AlN(10-10), with one NH2 on each top Al and one H on each top N, after adsorbing 8.6 HF per nm², 0.93 nm² surface cell by r2SCAN+rVV10 (remark: a rebuilt layer, which a real surface needn't reach; from a provisional projection) → avg. ICOHP (N–Al back bonds, intact), before modification, surface N binding 1 added H -5.67 eV, mean ICOHP of remaining nitrogen–aluminum back bonds after the modification at surface N attached to 1 added H -5.54 eV
InGaZnO4 in P2/m, Si on Ga's site next to a vacancy of In, Ga and Zn ordered in rows, charge -1, spin 1/2, on the In site with 6 O at a mean 2.19 Å, about C1 symmetry, nucleus: In with 6 O at 2.09 to 2.26 Å, 2.24 Å from the atom with the most spin by r2SCAN on HSE06 geometries → indium-115 quadrupole coupling constant eQV_zz/h 139 MHz, ∫(ρ↑ − ρ↓) dV over the atom's Voronoi cell -0.006 electrons